{"formula": "Al2Ga2P2AsSb", "sg": "Pmm2", "xc": "LDA", "wavenumber of the lowest-lying optical phonon at the Brillouin zone centre (negative if imaginary) [cm-1]": 68.89}
{"formula": "beta-As₂Te₃", "case": "-4.5% uniaxial strain along [0001], other dimensions held", "xc": "CHGNet 0.3.0+D3(BJ) (machine-learned potential)", "wavenumber of the lowest-lying optical phonon at the Brillouin zone centre (negative if imaginary) [cm-1]": 32.82}
{"formula": "orthorhombic Co₄AlIn₂Ge", "sg": "Pmmm, No. 47", "case": "+3% biaxial strain in the (001) plane", "xc": "PBEsol", "wavenumber of the lowest-lying optical phonon at the Brillouin zone centre (negative if imaginary) [cm-1]": 42.23}
{"formula": "CdIn2SiO6", "sg": "R3", "xc": "MACE-MPA-0 (machine-learned potential)", "wavenumber of the lowest-lying optical phonon at the Brillouin zone centre (negative if imaginary) [cm-1]": 95.49}
{"formula": "trigonal Ga₂AlAsSb₂", "sg": "P3m1, No. 156", "xc": "PET-OMat-S (machine-learned potential)", "wavenumber of the lowest-lying optical phonon at the Brillouin zone centre (negative if imaginary) [cm-1]": 41.82}
{"formula": "tetragonal AlN", "sg": "P4₂/mnm, No. 136", "case": "at 6 GPa", "xc": "r2SCAN", "wavenumber of the lowest-lying optical phonon at the Brillouin zone centre (negative if imaginary) [cm-1]": 117.2, "mean phonon thermal conductivity κ_ph at a temperature of 300 K [W/mK]": 271.7, "300 K lattice thermal conductivity (LTC) transverse to the c axis [W/mK]": 233.4, "κ_L,c(300 K) [W/mK]": 348.1, "Tr(κ_L)/3 at 300 K with zero isotopic mass variance [W/mK]": 272.0, "observed": "AlN (P63mc) at ambient pressure: thermal conductivity = 180 W/(m K) (ceramic, sintered); AlN (wurtzite, P63mc) at ambient pressure: thermal conductivity = 2.85 W/(cm K), or 285 W/(m K) (300 K, highest measured value), thermal conductivity = 180 W/(m K) (ceramic)"}
{"formula": "triclinic Ag₂NbAsO₆", "sg": "P1̄, No. 2", "xc": "PBEsol", "wavenumber of the lowest-lying optical phonon at the Brillouin zone centre (negative if imaginary) [cm-1]": 33.09, "ε_∞ (isotropic average)": 4.749, "zero-frequency electronic refractive index (directional average)": 2.179}
{"formula": "Zr2MoCu", "sg": "P4/mmm", "xc": "PBEsol", "wavenumber of the lowest-lying optical phonon at the Brillouin zone centre (negative if imaginary) [cm-1]": 100.3}
{"formula": "trigonal Mg₃CdZn₄Te₈", "sg": "P3m1, No. 156", "xc": "PET-OMAD-S (machine-learned potential)", "wavenumber of the lowest-lying optical phonon at the Brillouin zone centre (negative if imaginary) [cm-1]": 16.50, "mean phonon thermal conductivity κ_ph at a temperature of 300 K [W/mK]": 4.893, "300 K lattice thermal conductivity (LTC) transverse to the c axis [W/mK]": 5.666, "κ_L,c(300 K) [W/mK]": 3.349, "Tr(κ_L)/3 at 300 K with zero isotopic mass variance [W/mK]": 5.009}
{"formula": "tetragonal PtZnSi₄N₄", "sg": "P4₂/mcm, No. 132", "xc": "r2SCAN", "wavenumber of the lowest-lying optical phonon at the Brillouin zone centre (negative if imaginary) [cm-1]": -30.67, "ε_∞ (isotropic average)": 4.380, "zero-frequency electronic refractive index (directional average)": 2.093}
{"formula": "monoclinic MnPdNi₁₀", "sg": "C2/m, No. 12", "xc": "PBEsol", "wavenumber of the lowest-lying optical phonon at the Brillouin zone centre (negative if imaginary) [cm-1]": 118.6}
{"formula": "scheelite-type LuVO₄", "case": "at 5 GPa", "xc": "HSE06", "wavenumber of the lowest-lying optical phonon at the Brillouin zone centre (negative if imaginary) [cm-1]": 117.2}
{"formula": "rhombohedral SrGa₃", "sg": "R3̄m, No. 166", "xc": "vdW-DF-cx", "wavenumber of the lowest-lying optical phonon at the Brillouin zone centre (negative if imaginary) [cm-1]": 69.55}
{"formula": "orthorhombic Cd₃ZnTe₄", "sg": "Pmm2, No. 25", "xc": "HSE06", "wavenumber of the lowest-lying optical phonon at the Brillouin zone centre (negative if imaginary) [cm-1]": 36.20}
{"formula": "rhombohedral VPbO₂", "sg": "R3̄m, No. 166", "xc": "CHGNet 0.3.0 (machine-learned potential)", "wavenumber of the lowest-lying optical phonon at the Brillouin zone centre (negative if imaginary) [cm-1]": -46.80}
{"formula": "trigonal Rh₃Cd₂Sb", "sg": "P3̄m1, No. 164", "case": "on the lattice of Rh3Zn2Sb", "xc": "r2SCAN", "wavenumber of the lowest-lying optical phonon at the Brillouin zone centre (negative if imaginary) [cm-1]": 114.8}